DD-RSH-CAM gives a substitutional Se impurity at the N site in BN (F-43m, no. 216) (remark: this charge state isn't settled) a distance from the Se atom to its nearest neighbour, B (charge +1) of 1.84 Å, a displacement of the Se atom from the lattice site (charge +1) of 0.00 Å, a distance from the Se atom to its nearest neighbour, B (charge 0) of 1.85 Å and a displacement of the Se atom from the lattice site (charge 0) of 0.00 Å.